| formula | space group | method | result |
|---|---|---|---|
| AmGe₂VO₇ | C2 | r²SCAN+U | magnitude of the Am spin magnetic moment with spin-orbit coupling 5.22 μB; magnitude of the V spin magnetic moment with spin-orbit coupling 1.54 μB; spin contribution to the total magnetic moment with SOC 7.83 μB per formula unit |
| V₆AlSb | Pm3̄ | r2SCAN | magnitude of the V spin magnetic moment with spin-orbit coupling 0.20 μB; spin contribution to the total magnetic moment with SOC 1.65 μB per formula unit |
| Rb₃K₃PuI₈ | R3̄m | r²SCAN+U | magnitude of the Pu spin magnetic moment with spin-orbit coupling 5.55 μB; spin contribution to the total magnetic moment with SOC 5.87 μB per formula unit |
| CuTa₂O₆ | Immm | r²SCAN+U | magnitude of the Cu spin magnetic moment with spin-orbit coupling 0.70 μB |